First-principles data

Q: What does DFT-r2SCAN give for monoclinic zirconium titanium vanadium carbide (ZrTi2VC4) [C2/m]?
A: The shortest C–neighbor distance in the first coordination shell is 2.119 Å and the maximum first-shell bond length around carbon is 2.267 Å.

Q: What does DFT-r2SCAN give for monoclinic HfZr5C3N3 [Cm]?
A: The shortest C–neighbor distance in the first coordination shell is 2.290 Å and the maximum first-shell bond length around carbon is 2.347 Å.

Task: estimate the HSE06+D3 result for C6H8N2O2 [P21/c].
Answer: shortest C–neighbor distance in the first coordination shell 1.082 Å and maximum first-shell bond length around carbon 1.476 Å

Task: estimate the DFT-PBEsol result for monoclinic Si3C2Ge [Cm].
Answer: shortest C–neighbor distance in the first coordination shell 1.876 Å and maximum first-shell bond length around carbon 2.037 Å

Q: What does HSE06+D3 give for C2N4O4Te3 [C2/c]?
A: The shortest C–neighbor distance in the first coordination shell is 1.372 Å and the maximum first-shell bond length around carbon is 1.443 Å.

Q: What does DFT-r2SCAN give for Sn4Si9C [Cm]?
A: The shortest C–neighbor distance in the first coordination shell is 1.930 Å and the maximum first-shell bond length around carbon is 2.176 Å.

Task: estimate the DFT-r2SCAN result for monoclinic Y2C3N6 [C2/m].
Answer: shortest C–neighbor distance in the first coordination shell 1.210 Å and maximum first-shell bond length around carbon 1.242 Å

Task: estimate the DFT-r2SCAN result for monoclinic zirconium niobium carbide (Zr5NbC5) [C2/m].
Answer: shortest C–neighbor distance in the first coordination shell 2.248 Å and maximum first-shell bond length around carbon 2.365 Å

Task: estimate the HSE06+D3 result for monoclinic C3ClN [P21/m].
Answer: shortest C–neighbor distance in the first coordination shell 1.160 Å and maximum first-shell bond length around carbon 1.357 Å

Q: What does HSE06+D3 give for C2HgN2Se2 [C2/m]?
A: The shortest C–neighbor distance in the first coordination shell is 1.163 Å and the maximum first-shell bond length around carbon is 1.163 Å.

Q: What does HSE06+D3 give for monoclinic C6H2F4O2 [P21/c]?
A: The shortest C–neighbor distance in the first coordination shell is 1.339 Å and the maximum first-shell bond length around carbon is 1.386 Å.

Q: What does HSE06+D3 give for C6F4I2 [P21/c]?
A: The shortest C–neighbor distance in the first coordination shell is 1.336 Å and the maximum first-shell bond length around carbon is 1.386 Å.

Task: estimate the DFT-r2SCAN result for monoclinic Hf5TiC2N4 [C2/m].
Answer: shortest C–neighbor distance in the first coordination shell 2.224 Å and maximum first-shell bond length around carbon 2.272 Å

Q: What does DFT-r2SCAN give for monoclinic zirconium tungsten carbide (Zr3W3C5) [Cm]?
A: The shortest C–neighbor distance in the first coordination shell is 2.046 Å and the maximum first-shell bond length around carbon is 2.362 Å.

Q: What does HSE06+D3 give for chrysene (C18H12)?
A: The shortest C–neighbor distance in the first coordination shell is 1.080 Å and the maximum first-shell bond length around carbon is 1.443 Å.

Q: What does DFT-r2SCAN give for monoclinic Ge3Si3C2 [Pm]?
A: The shortest C–neighbor distance in the first coordination shell is 1.581 Å and the maximum first-shell bond length around carbon is 1.581 Å.

Q: What does HSE06+D3 give for C6H10F6N2Si [P2/c]?
A: The shortest C–neighbor distance in the first coordination shell is 1.081 Å and the maximum first-shell bond length around carbon is 1.451 Å.

Task: estimate the HSE06+D3 result for monoclinic benzene (C6H6).
Answer: shortest C–neighbor distance in the first coordination shell 1.083 Å and maximum first-shell bond length around carbon 1.083 Å

Task: estimate the HSE06+D3 result for C22F14 [C2/m].
Answer: shortest C–neighbor distance in the first coordination shell 1.205 Å and maximum first-shell bond length around carbon 1.406 Å

Q: What does HSE06+D3 give for monoclinic C6H6N2O4S [Cc]?
A: The shortest C–neighbor distance in the first coordination shell is 1.081 Å and the maximum first-shell bond length around carbon is 1.453 Å.

Task: estimate the r2SCAN+D3(BJ) result for monoclinic C2H2Cl4 [P21/c].
Answer: shortest C–neighbor distance in the first coordination shell 1.088 Å and maximum first-shell bond length around carbon 1.089 Å

Task: estimate the HSE06+D3 result for C6FI2N3O6 [C2] (at 2 GPa) (remark: doubtful: two programs disagree under rVV10).
Answer: shortest C–neighbor distance in the first coordination shell 1.308 Å

Q: What does HSE06+D3 give for C10H8N6 [P21/c]?
A: The shortest C–neighbor distance in the first coordination shell is 1.076 Å and the maximum first-shell bond length around carbon is 1.445 Å.

Q: What does HSE06+D3 give for monoclinic C16H28CuN2O2 [C2/c]?
A: The shortest C–neighbor distance in the first coordination shell is 1.080 Å and the maximum first-shell bond length around carbon is 1.504 Å.

Q: What does DFT-r2SCAN give for monoclinic Pb4Ge7C5 [Pm]?
A: The shortest C–neighbor distance in the first coordination shell is 1.430 Å and the maximum first-shell bond length around carbon is 2.023 Å.